{"compound": "bulk ferroelectric Hf0.5Zr0.5O2 (Pca2_1)", "system": "ordered alloy, at +1% biaxial strain in its (111) plane", "method": "PBEsol on r2SCAN+rVV10 geometries", "remark": "not checked against measurements", "optical permittivity normal to (111)": 5.32}